DFT results

## Ti5Al2C3 (R-3m), neutral C vacancy (site 1 of 2), 40-atom cell
PBEsol results
electronic density of states near the Fermi level (within about 0.4 eV): 0.413 states/eV per atom

## TaW5Mo2 (Pm)
r2SCAN+D3(BJ)-ATM results
electronic density of states near the Fermi level (within about 0.4 eV): 0.417 states/eV per atom

## hexagonal Mo1 Nb1 Te4 (P-6m2, No. 187), (0001) biaxial strain, ε_∥ = +2.4%
optB86b-vdW results
electronic density of states near the Fermi level (within about 0.4 eV): 0.448 states/eV per atom

## TiTaW (Imma)
PBEsol results
electronic density of states near the Fermi level (within about 0.4 eV): 0.782 states/eV per atom

## trigonal ordered Si0.5Ge0.375Sn0.125 (P3m1, No. 156)
PBEsol results
electronic density of states near the Fermi level (within about 0.4 eV): 0.106 states/eV per atom

## orthorhombic ordered Ta0.5Nb0.5C (Pmm2, No. 25)
PBEsol results
electronic density of states near the Fermi level (within about 0.4 eV): 0.740 states/eV per atom

## Rh2CdPb2Ge (Fmm2)
PBE results
electronic density of states near the Fermi level (within about 0.4 eV): 0.539 states/eV per atom

## CsLaSi4 (C2221)
PBE results
electronic density of states near the Fermi level (within about 0.4 eV): 0.312 states/eV per atom

## orthorhombic ordered TiGe0.5Si1.5 (C222, No. 21), neutral missing titanium atom (v(Ti)) (site 3 of 3), 24-atom host supercell
PW91 results
electronic density of states near the Fermi level (within about 0.4 eV): 0.451 states/eV per atom

## orthorhombic C3 N3 Nb1 Ta5 (Amm2, No. 38)
r2SCAN results
electronic density of states near the Fermi level (within about 0.4 eV): 0.310 states/eV per atom

## TaHfC2 (P-6m2), neutral Hf vacancy, 32-atom cell
optB88-vdW results
electronic density of states near the Fermi level (within about 0.4 eV): 0.280 states/eV per atom

## Au5Sn (R32), Cu substituting for Au (next to 9 Au and 3 Sn), 5% Cu
AM05 results
remark: doubtful
electronic density of states near the Fermi level (within about 0.4 eV): 0.254 states/eV per atom

## niobium disulfide, 2D form
PBEsol results
electronic density of states near the Fermi level (within about 0.4 eV): 0.503 states/eV per atom

## ZrPtSe3Te (P3m1)
r2SCAN+D3(BJ) results
electronic density of states near the Fermi level (within about 0.4 eV): 0.190 states/eV per atom

## orthorhombic Pd1 Sn4 (Ccce, No. 68)
r2SCAN results
electronic density of states near the Fermi level (within about 0.4 eV): 0.361 states/eV per atom

## Ta3Nb3CP5 (R32)
PBE results
electronic density of states near the Fermi level (within about 0.4 eV): 0.517 states/eV per atom